First-principles data

DFT (r2SCAN) gives neutral lithium in an interstitial position in ScBi₂AlO₆ in R3 (supercell size: 40 atoms, reference: pure elements) a defect formation energy of 1.36 eV.

PBE+D3 gives Zn₂Cd₂S₃Se in Amm2 a calculated band gap of 1.01 eV.